DFT results

* Ti5Se4 [#87], (101) surface, 6.5 Å thick layer: DFT-PBEsol surface formation energy 1.55 J/m^2